Task: estimate the DFT (PBEsol) result for BaZnSn (space group C2/m).
Answer: bulk modulus 38 GPa

Task: estimate the PET-OMAD-S (machine-learned potential) result for cubic MgRhPdGa (space group F-43m, no. 216).
Answer: bulk modulus 145 GPa

Q: What does PET-MAD-S 1.6 (machine-learned potential) give for trigonal CaMg2P2O8 (space group P-3, no. 147)?
A: The bulk modulus is 87 GPa.

Q: What does PET-OMat-S (machine-learned potential) give for trigonal YMgRh2Ge2 (space group P-3m1, no. 164)?
A: The bulk modulus is 108 GPa.

Task: estimate the HSE06 hybrid DFT result for orthorhombic GaAl3Sb2As2 (space group Pmm2, no. 25).
Answer: bulk modulus 64 GPa

Q: What does vdW-DF2 give for trigonal Rh3P3I5Br (space group P31m, no. 157)?
A: The bulk modulus is 30 GPa.

Task: estimate the PET-OMAD-S (machine-learned potential) result for tetragonal Sc2RuCo (space group P4/mmm, no. 123).
Answer: bulk modulus 131 GPa

Task: estimate the CHGNet 0.3.0 (machine-learned potential) result for Y3MoO6 (space group R-3).
Answer: bulk modulus 111 GPa

Task: estimate the DFT (PBEsol) result for monoclinic IrRhAl4 (space group C2/m, no. 12).
Answer: bulk modulus 181 GPa

Task: estimate the MACE-MPA-0 (machine-learned potential) result for rhombohedral Ir3Ni (space group R-3m, no. 166).
Answer: bulk modulus 343 GPa

Task: estimate the DFT (PBEsol) result for rhombohedral RbAg2RhF6 (space group R-3, no. 148).
Answer: bulk modulus 39 GPa

Q: What does PET-OMat-S+D3(BJ) (machine-learned potential) give for orthorhombic Cd4HgS3Se2 (space group Imm2, no. 44)?
A: The bulk modulus is 54 GPa.

Task: estimate the PET-OMat-S (machine-learned potential) result for orthorhombic AgCNTe (space group Pnnm, no. 58).
Answer: bulk modulus 8 GPa

Task: estimate the AM05 result for MgAs2P2 (space group P21/c).
Answer: bulk modulus 51 GPa

Task: estimate the HSE06 hybrid DFT result for cubic LaYPdZn (space group F-43m, no. 216).
Answer: bulk modulus 67 GPa

Q: What does PET-OMat-S (machine-learned potential) give for Cd4HgS4Se (space group R3m)?
A: The bulk modulus is 50 GPa.

Q: What does HSE06+D3(BJ) give for SrCa3P2 (space group R-3m)?
A: The bulk modulus is 22 GPa.

Q: What does DFT (PBEsol) give for tetragonal VGeP (space group I4mm, no. 107)?
A: The bulk modulus is 151 GPa.

Task: estimate the SevenNet-l3i5 (machine-learned potential) result for tetragonal FeNi2MgN (space group P4/mmm, no. 123).
Answer: bulk modulus 145 GPa

Task: estimate the HSE06 hybrid DFT result for trigonal InAl5P3Sb3 (space group P3m1, no. 156).
Answer: bulk modulus 66 GPa

Q: What does vdW-DF2 give for trigonal TlMgAlCl6 (space group P312, no. 149)?
A: The bulk modulus is 23 GPa.

Task: estimate the PET-MAD-S 1.6 (machine-learned potential) result for Ag3Tl3TeSe5 (space group Cm).
Answer: bulk modulus 58 GPa

Task: estimate the DFT-LDA result for tetragonal Cs2K2Mg4SbP3 (space group I4mm, no. 107).
Answer: bulk modulus 27 GPa

Task: estimate the DFT (PBEsol) result for orthorhombic Cd2Zn2S3Se (space group Pmm2, no. 25).
Answer: bulk modulus 66 GPa